{"formula": "Hf2Sr3O7", "sg": "Ccce", "xc": "the study of doping limits (r2SCAN, against HSE06's band edges)", "p-type doping limit above the valence-band top [eV]": 1.10}